At the r2SCANh level, triclinic Mg8Cd3SnS12 (space group P1, No. 1) shows a V/N of 23.9 Å³ per atom.

According to r2SCAN+rVV10, lautite (CuAsS) (space group Pnma, No. 62) has a calculated electronic band gap of 0.00 eV.